## Mg3TeSe2 (Cc, No. 9)
DFT (r2SCAN) results
ε∞ (r2SCAN): 4.54

## Al8SnO14 (C2/m, No. 12), (100) slab, on: cation
DFT (r2SCAN) results
energy of adsorption of H2O at a metal or metalloid ion site: -0.81 eV
energy of adsorption of NH3 at a metal or metalloid ion site: -1.06 eV
adsorption energy difference (H2O minus NH3) at a metal or metalloid cation site: 0.24 eV

## HfB2O5 (C2/c, No. 15)
DFT (r2SCAN) results
magnetization M: 0.0 μB/atom

## La3Ni2Cu9 (Immm, No. 71), (001) slab, no spin
DFT (r2SCAN) results
surface energy σ: 1.1 J/m2